At the r²SCAN ΔSCF on r²SCAN+rVV10 geometries level, a B atom (bonded to 3 F, and to O of the surface) of intact adsorbed BF3 on dried amorphous SiO2, with strained, exposed Si and 1.4 free OH per nm² (coverage 0.69 per nm²) (remark: its lab check passed, but had no case like this; one small patch, and a learned potential made the glass; the surface is metastable, as it has a lower form; at best metastable, as a reacted form is lower) shows a B 1s core ionization energy (relative to the vacuum level of the surface with no adsorbate, calibrated using one experimental peak) of 199.63 eV. At the r²SCAN ΔSCF on r²SCAN+rVV10 geometries level, a B atom (in BF2; bonded to 2 F, and to C of the surface) of reacted BF3 (split into CH3BF2 (with CH3 from the slab, with no bond to the surface) and F (on Si)) on Si(111)–CH3 (one Si–CH3 bond on each surface Si) (coverage = 0.87/nm2) (remark: its lab check passed, but had no case like this; other products may be lower; less sure, as electrons probably drifted into a level that the hole pulls down) shows a B 1s core ionization energy (relative to the vacuum level of the surface with no adsorbate, calibrated using one experimental peak) of 198.39 eV. At the PBEsol ΔSCF on r²SCAN+rVV10 geometries level, a B atom (in BH; bonded to H, and to 3 Ir of the surface) of reacted BH3 (split into BH (on Ir) and 2 × H (on Ir)) on pristine iridium (111) substrate (coverage = 0.98/nm2) (remark: its lab check passed, but had no case like this; other products may be lower) shows a B 1s core-level binding energy (CLBE, Fermi-level reference, aligned to one measured peak) of 188.75 eV. At the r²SCAN ΔSCF on r²SCAN+rVV10 geometries level, a B atom (in BCl2; bonded to 2 Cl, and to 3 Ru of the surface) of reacted BCl3 (split into BCl2 (on Ru) and Cl (on Ru)) on pristine ruthenium (0001) substrate (coverage = 0.99/nm2) (remark: its lab check passed, but had no case like this; other products may be lower) shows a B 1s core-level binding energy (CLBE, Fermi-level reference, aligned to one measured peak) of 190.03 eV.